DFT results

Within r²SCAN, lanthanum rhodate [Cmcm, No. 63] is found to have a m*$_{h}$,∥c of 1.3 m_0, a hole effective mass along a of 2.3 m_0 and a hole eff. mass (b direction) of 8.4 m_0.